First-principles data

orthorhombic NbTa₂C₃ (Cmcm) by r²SCAN → V/N 11.2 Å^3/atom
monoclinic Fr₆H₂Br₃F (Cm) by HSE → V/N 43.0 Å^3/atom
monoclinic Ag₄TeSe₂S₃ (C2/m) by r²SCAN → V/N 20.3 Å^3/atom
Al2Te5 (C2/m) by PET-OMat-S+D3(BJ) (machine-learned potential) → V/N 31.2 Å^3/atom
RbKCl2F12 (R-3) by PET-MAD-S 1.6 (machine-learned potential) → V/N 14.5 Å^3/atom
monoclinic InWO₄ (C2/m) by HSE → V/N 11.9 Å^3/atom
orthorhombic HgCdS₂ (Cmmm) by PET-OMAD-S (machine-learned potential) → V/N 26.3 Å^3/atom
monoclinic Pd₃RuSi₄ (Pm) by r²SCAN → V/N 14.3 Å^3/atom
Nb2Te3 (C2/m) by r²SCAN (remark: doubtful: it relaxed to a cell whose proportions differ from the given one's by over 8%) → V/N 26.9 Å^3/atom
orthorhombic Co₆Ir₆Mo₃Nb (Imm2) by r²SCAN → V/N 13.4 Å^3/atom
trigonal AlNdSiGe (P3m1) by GGA-PBEsol → V/N 20.7 Å^3/atom
orthorhombic ScNbO₄ (scandium niobate) (Cmcm) by MACE-MPA-0 (machine-learned potential) → V/N 14.8 Å^3/atom